When CaLaGa3OS6 in P21 is calculated with r2SCAN, the stiffness matrix element C46 is 0.5 GPa.
We ran r2SCAN + spin-orbit coupling on electrons as charge carriers in SrCF in C2/m and found that its highest power factor normalised by the relaxation time at room temperature is 10 ×10¹⁰ W/(m K² s), its highest power factor normalised by the relaxation time at 600 K is 32 ×10¹⁰ W/(m K² s) and its highest power factor normalised by the relaxation time at 900 K is 55 ×10¹⁰ W/(m K² s).
We ran r2SCAN on BaGdO2 in R-3m (remark: may be too low, without LO-TO splitting) and found that its ω_max is 398 cm^-1.
We ran r2SCAN on La2Ti2O5S2 in I4/mmm and found that its cell volume per atom is 16.2 Å3/atom.
When Ca2CuO3 in Immm is calculated with r2SCAN, the s11(0 K) is 5.62 1/TPa, the s22(0 K) is 4.63 1/TPa, the s33(0 K) is 4.88 1/TPa, the s12(0 K) is -0.38 1/TPa, the s13(0 K) is -0.84 1/TPa and the s23(0 K) is -2.05 1/TPa.
When Sr2ZnMnO2S2 in P3m1 is calculated with r2SCAN, the ω_max is 623 cm^-1, the mean phonon frequency is 227 cm^-1, the Debye temperature from the mean phonon frequency is 436 K, the largest gap in the phonon spectrum is 107 cm^-1, the ZPVE is 42.2 meV atom⁻¹ and the heat capacity per unit mass at constant volume and 298 K is 0.451 J/g·K.
When MgCr2Te4 in Fd-3m (T/K = 600) is calculated with r2SCAN+rVV10, the cutoff frequency for 50% of the phonon heat transport is 38 cm^-1 and the cutoff frequency for 90% of the phonon heat transport is 79 cm^-1.
When tetragonal PrVO4 in I41/amd is calculated with r2SCAN, the ω_max is 952 cm^-1, the highest longitudinal-optic mode frequency at the Brillouin zone centre is 951 cm^-1, the mean phonon frequency is 377 cm^-1, the Debye temperature from the mean phonon frequency is 724 K, the largest gap in the phonon spectrum is 266 cm^-1 and the ZPVE is 70.2 meV atom⁻¹.
We ran HSE06 + spin-orbit coupling on holes in Mg2InPN4 in Pmn21 and found that its thermoelectric power at room temperature and a carrier density of 1e+18 cm⁻³ is 660 μV/K, its thermoelectric power at room temperature and a carrier density of 1e+19 cm⁻³ is 462 μV/K, its thermoelectric power at room temperature and a carrier density of 1e+20 cm⁻³ is 268 μV/K and its thermoelectric power at room temperature and a carrier density of 1e+21 cm⁻³ is 90 μV/K.
When BiNi2FeO6 in R3 (at 600 K) is calculated with r2SCAN+U, the cutoff frequency for 50% of the phonon heat transport is 59 cm^-1 and the cutoff frequency for 90% of the phonon heat transport is 159 cm^-1.
When valence-band holes in TiP2S6 in Fdd2 is calculated with r2SCAN + spin-orbit coupling, the thermoelectric power at room temperature and a carrier density of 1e+18 cm⁻³ is 672 μV/K, the thermoelectric power at room temperature and a carrier density of 1e+19 cm⁻³ is 473 μV/K, the thermoelectric power at room temperature and a carrier density of 1e+20 cm⁻³ is 277 μV/K and the thermoelectric power at room temperature and a carrier density of 1e+21 cm⁻³ is 89 μV/K.
When LiLa4AuO8 in Cmmm is calculated with r2SCAN, the % change in a per 1% change in cell volume is 0.29, the Δb/b (%) per 1% ΔV/V is 0.41 and the relative change in cell parameter c (%) for a relative volume change of 1% is 0.29.